Calculated properties

MoSeTe [P-6m2] / LDA / computed lowest direct bandgap: 0.742 eV
Ag2 In1 Sn1 [P3m1], +1.6% biaxial strain in the (0001) plane / PET-MAD-S 1.6 (machine-learned potential) / mean atomic volume: 22 Å3/atom